Formula  Symmetry  Case  Method  Remark  Result
α-Al2O3  R-3c  Mg on the Al site, net spin 2 μB at charge +1 and 1 μB at charge 0  DFT-HSE06  such energies were too low in their lab check  vertical emission energy for recombination of a conduction band electron with the defect in charge state +1 6.32 eV; vertical excitation energy from the VBM to the defect level, initial charge state +1 1.80 eV
diamond cubic Si  Fd-3m  pair made of Bi on a lattice site and Bi on a lattice site, net spin 0 μB at charge +2 and 1 μB at charge +1  DFT-r2SCAN  one charge is never the lowest (negative U); the pair isn't bound at some charges; depends on the cell's size; such energies were too low in their lab check  vertical emission energy for recombination of a conduction band electron with the defect in charge state +2 0.29 eV; vertical photoionization energy for electron emission from charge state +1 0.32 eV; classical (Franck-Condon) emission energy for radiative hole capture at charge +1 0.46 eV; vertical excitation energy from the VBM to the defect level, initial charge state +2 0.48 eV
polar orthorhombic HfO2  Pca2_1  La on the Hf site, net spin 1 μB at charge 0 and 0 μB at charge -1  HISS  the same atoms are lower as another defect; such values missed their lab check  vertical emission energy for recombination of a conduction band electron with the defect in charge state 0 4.06 eV; vertical excitation energy from the VBM to the defect level, initial charge state 0 2.90 eV
wurtzite GaN  -  pair made of P on the N site and a Ga interstitial, net spin 0 μB at charge +3 and 1 μB at charge +2, in a metastable form at charge +3  DFT-HSE06  one charge is never the lowest (negative U); such energies were too low in their lab check  vertical emission energy for recombination of a conduction band electron with the defect in charge state +3 0.64 eV; vertical photoionization energy for electron emission from charge state +2 2.21 eV; classical (Franck-Condon) emission energy for radiative hole capture at charge +2 1.00 eV; vertical excitation energy from the VBM to the defect level, initial charge state +3 2.57 eV